Calculations on InAl2N3 [P3m1] with HSE06@PBE yield a calculated lowest direct band-gap energy E_dir of 2.432 eV.

Calculations on zeta-Ta4C3 [R-3m] with PBE+D3(BJ) yield a N(E) within ~0.2 eV of E_F of 0.289 states/eV per atom.